Relaxed structures from a DFT study of the reaction Al(CH3)3* → Al(CH3)2* + CH3* on Rh(211) precovered with 1.7 hfac per nm²

They can include metastable forms and reference structures, such as a clean host or a free molecule. Learned potentials proposed many of the starting structures, and made any amorphous part.

A slab (C15F18H3O6Rh120), relaxed in rev-vdW-DF2 with the first 60 atoms held:
162
Lattice="13.4753 0 0 -2.6951 13.2031 0 0 0 27.5" pbc="T T F"
Rh 6.738 0 6
Rh -0.27 1.32 6
Rh 6.199 2.641 6
Rh -0.808 3.961 6
Rh 5.66 5.281 6
Rh -1.347 6.601 6
Rh 5.121 7.922 6
Rh -1.887 9.242 6
Rh 4.582 10.562 6
Rh -2.426 11.883 6
Rh 2.156 0.44 6.778
Rh 8.624 1.76 6.778
Rh 1.617 3.081 6.778
Rh 8.085 4.401 6.778
Rh 1.078 5.721 6.778
Rh 7.546 7.042 6.778
Rh 0.539 8.362 6.778
Rh 7.007 9.682 6.778
Rh 0 11.002 6.778
Rh 6.468 12.323 6.778
Rh 11.05 0.88 7.556
Rh 4.043 2.2 7.556
Rh 10.511 3.521 7.556
Rh 3.504 4.841 7.556
Rh 9.972 6.161 7.556
Rh 2.965 7.482 7.556
Rh 9.433 8.802 7.556
Rh 2.426 10.122 7.556
Rh 8.894 11.443 7.556
Rh 1.887 12.763 7.556
Rh 0 0 8.334
Rh 6.468 1.32 8.334
Rh -0.539 2.641 8.334
Rh 5.929 3.961 8.334
Rh -1.078 5.281 8.334
Rh 5.39 6.601 8.334
Rh -1.617 7.922 8.334
Rh 4.851 9.242 8.334
Rh -2.156 10.562 8.334
Rh 4.312 11.883 8.334
Rh 8.894 0.44 9.112
Rh 1.887 1.76 9.112
Rh 8.355 3.081 9.112
Rh 1.347 4.401 9.112
Rh 7.816 5.721 9.112
Rh 0.808 7.042 9.112
Rh 7.277 8.362 9.112
Rh 0.27 9.682 9.112
Rh 6.738 11.002 9.112
Rh -0.269 12.323 9.112
Rh 4.312 0.88 9.89
Rh 10.78 2.2 9.89
Rh 3.773 3.521 9.89
Rh 10.241 4.841 9.89
Rh 3.234 6.161 9.89
Rh 9.702 7.482 9.89
Rh 2.695 8.802 9.89
Rh 9.163 10.122 9.89
Rh 2.156 11.443 9.89
Rh 8.624 12.763 9.89
Rh 4.566 10.558 10.647
Rh 11.029 11.887 10.646
Rh 4.026 13.199 10.649
Rh 13.183 1.328 10.667
Rh 6.178 2.641 10.655
Rh 12.654 3.952 10.661
Rh 5.647 5.275 10.654
Rh 12.102 6.596 10.655
Rh 5.101 7.91 10.652
Rh 11.572 9.236 10.651
Rh 2.119 0.451 11.435
Rh 8.598 1.756 11.395
Rh 1.585 3.073 11.403
Rh 8.067 4.402 11.391
Rh 1.048 5.719 11.396
Rh 7.517 7.038 11.422
Rh 0.517 8.352 11.393
Rh 6.976 9.661 11.42
Rh -0.029 10.999 11.395
Rh 6.452 12.314 11.389
Rh 11.062 0.878 12.183
Rh 4.056 2.178 12.203
Rh 10.524 3.532 12.172
Rh 3.49 4.842 12.18
Rh 9.972 6.172 12.226
Rh 2.967 7.498 12.212
Rh 9.426 8.79 12.195
Rh 2.425 10.128 12.176
Rh 8.893 11.428 12.194
Rh 1.892 12.752 12.197
Rh 13.469 0 13.017
Rh 6.483 1.313 13.016
Rh 5.896 3.957 13.05
Rh -1.074 5.3 12.99
Rh 5.388 6.597 13.015
Rh -1.609 7.924 13.029
Rh 4.847 9.244 13.009
Rh 11.318 10.556 13.014
Rh 4.318 11.877 13.006
Rh -0.53 2.645 13.258
Rh 8.866 0.429 13.692
Rh 1.926 1.702 13.723
Rh 8.304 3.07 13.69
Rh 1.318 4.439 13.744
Rh 7.804 5.674 13.684
Rh 0.822 7.055 13.7
Rh 0.231 9.666 13.682
Rh 6.725 11.018 13.684
Rh -0.308 12.297 13.683
Rh 7.25 8.363 13.765
Rh 4.36 0.847 14.45
Rh 10.668 2.193 14.431
Rh 3.719 3.502 14.437
Rh 3.225 6.164 14.428
Rh 9.151 10.148 14.446
Rh 8.562 12.763 14.416
Rh 10.191 4.804 14.454
Rh 9.663 7.478 14.509
Rh 2.659 8.806 14.482
Rh 2.103 11.403 14.461
C -0.314 2.779 15.444
O 2.055 2.699 15.63
C 0.971 3.572 15.614
H -0.091 1.736 15.715
O 6.761 8.044 15.826
C 11.809 3.144 15.966
O 11.396 4.42 15.992
O 3.076 9.5 16.319
C 2.89 10.818 16.335
C 9.729 8.544 16.447
O 9.201 9.755 16.402
O 4.171 0.529 16.485
C 7.515 7.286 16.487
F -1.533 9.446 16.528
F 5.263 11.009 16.479
C 8.954 7.313 16.551
C 1.513 11.303 16.552
F 4.133 12.876 16.601
F 0.257 5.583 16.736
C 1.113 4.552 16.792
F 2.38 5.086 16.84
H 0.829 10.492 16.823
C 4.109 11.562 16.911
F -1.334 12.648 16.901
C 1.04 12.613 16.883
F 11.719 7.324 17.018
F 5.511 6.1 17.061
H 9.425 6.488 17.092
C 11.121 8.529 17.1
F 11.728 1.085 17.237
C 11.334 2.39 17.233
F 7.403 5.017 17.239
F 9.979 2.408 17.325
C 6.809 6.228 17.376
C -0.252 12.695 17.736
F 0.932 3.912 17.967
F 4.091 11.463 18.264
F 2.386 0.638 18.423
F 11.816 2.958 18.355
F 11.016 8.85 18.411
F -0.36 11.665 18.599
F 6.901 6.589 18.676
